[r2SCAN+rVV10] ScZr4Te8 (R-3m): reflectance dip wavelength = 480 nm, R at the reflectance dip = 24 %
[r2SCAN] Al2Cu2PtRhTi2 (P-4m2): reflectance dip wavelength = 430 nm, R at the reflectance dip = 38 %
[r2SCAN] Ti4MoCo3 (P4/mmm): reflectance dip wavelength = 600 nm, R at the reflectance dip = 52 %
[r2SCAN] PdRhHfMg (F-43m): reflectance dip wavelength = 490 nm, R at the reflectance dip = 35 %